Ba(OH)2·H2O (space group Cm) was studied in r²SCAN+rVV10, quasi-harmonic to first order, where its mean linear thermal expansion coefficient at 300 K from r2SCAN equals 28.0 ppm/K, its r2SCAN Grüneisen parameter γ at 300 K equals 1.65 and its r2SCAN thermal pressure coefficient at 300 K equals 3.82 MPa/K.